[DFT (PBEsol)] Mo2PtNi [Pmmm]: calculated energy band gap = 0.00 eV